Computed values

r2SCAN+rVV10 run on Im-3m Nb(110) on top of P21/c NdCuS2(001) (remark: this method failed a lab check: work of separation) finished: W_sep = 2.25 J/m²
r2SCAN+rVV10 run on R-3m LiPb(11-20) on I4/mmm Li2CN2(101) (remark: this method failed a lab check: work of separation) finished: W_sep = 0.419 J/m²